Compound	Space group	System	Method	Result
monoclinic ordered In0.5Ga0.5F2	C2/m	-	r2SCAN meta-GGA	effective mass of electrons 0.56 m₀
Ru2AlGe	Pmma	99Ru Mössbauer spectrum	r2SCAN meta-GGA	site-averaged isomer shift δIS (rel. to Ru metal) -0.53 mm/s
tetragonal InPt2Y2	P4/mbm	-	r2SCAN meta-GGA	CIE 1976 lightness 77; CIELAB a* 0.00; yellowness (b*) 4; C* (CIELAB color) 4
orthorhombic Pt2Mn	Cmcm	-	r2SCAN meta-GGA	optical absorption per unit volume of a small spherical particle in water between 400 and 700 nm 11 μm²/μm³; optical absorption per unit volume of a small spherical particle in water between 700 and 1350 nm 3.8 μm²/μm³
hexagonal Ti2MnBa3O9	P63mc	-	r2SCAN+U	effective mass of electrons 14.00 m₀
orthorhombic Pt5NiFe6	Immm	-	r2SCAN meta-GGA	ρ × λ (worst axis) 10.4 ×10⁻¹⁶ Ω m²; degree of transport spin polarisation 39 %
trigonal ReY2Ba3O9	P-3m1	-	r2SCAN meta-GGA	N(EF) with SOC 0.17 per eV per atom
Ti12AgIn3	P4/mmm	-	r2SCAN meta-GGA	silver electric field gradient (Vzz) 1.26 ×10²¹ V/m²; electric field gradient asymmetry η at the silver nucleus 0.00
hexagonal In3La5Ca	P-62m	-	r2SCAN meta-GGA	Ca 3d partial density of states at the Fermi level per eV per Ca atom 0.10; La 5d partial density of states at the Fermi level per eV per La atom 0.41; La 4f partial density of states at the Fermi level per eV per La atom 0.046; In 5s partial density of states at the Fermi level per eV per In atom 0.007; In 5p partial density of states at the Fermi level per eV per In atom 0.22
monoclinic C4H4N6O2	P21/c	-	HSE06 hybrid DFT	theoretical bandgap energy 2.7 eV
tetragonal CrCdRb2Cl6	I4/mmm	-	r2SCAN+U+rVV10	density of states effective mass for electrons 0.62 m₀; effective density of states in the conduction band at room temperature 1.2e+19 cm⁻³; energy offset of the next same-spin conduction band 3.10 eV; separation between Ec↑ and Ec↓ 1.31 eV; hole effective mass mh* 1.2 m₀; mh* (DOS) 0.83 m₀
tetragonal La3Si2	P4/mbm	-	r2SCAN meta-GGA	d ln M/d ln V 1.02; bulk modulus B 58.1 GPa